r2SCAN meta-GGA predicts that monoclinic Sc₂Pt₂Al₃Si (No. 8) has a permittivity at 633 nm (ε1) of 1.3 and a permittivity at 633 nm (ε2) of 22.

r2SCAN meta-GGA predicts that Y2RhGa2 (C2/m) has a permittivity at 633 nm (ε1) of -2.0 and a permittivity at 633 nm (ε2) of 17.